DFT (PBEsol) run on boundary diffusion of Ta along the Σ5 (001) TGB in face-centered cubic Rh (remark: the same calculation in r2SCAN missed its lab check; may depend on the cell's width) finished: activation energy in the easiest direction minus the bulk value = -1.99 eV, lowest grain-boundary diffusion activation energy relative to bulk, including the segregation energy = -2.19 eV
r2SCAN meta-GGA run on in-plane Ti diffusion in the Σ5 (210)/[001] symmetric tilt GB of BCC W (remark: this method missed its lab check; may depend on the cell's width) finished: activation energy in the easiest direction minus the bulk value = -2.57 eV, lowest grain-boundary diffusion activation energy relative to bulk, including the segregation energy = -2.66 eV
DFT (PBEsol) run on O diffusion along the Σ19 (116)[1-10] symmetric tilt grain boundary in bcc Mo (remark: the same calculation in r2SCAN missed its lab check; the path in the bulk is nearly flat, and its top is unsure) finished: activation energy in the easiest direction minus the bulk value = 0.62 eV, lowest grain-boundary diffusion activation energy relative to bulk, including the segregation energy = -2.02 eV
r2SCAN meta-GGA run on Ti diffusion within the Σ5 symmetric tilt grain boundary with (310) boundary plane and [001] tilt axis in fcc Al (remark: this method missed its lab check; may depend on the cell's width) finished: activation energy in the easiest direction minus the bulk value = -0.79 eV, lowest grain-boundary diffusion activation energy relative to bulk, including the segregation energy = -0.91 eV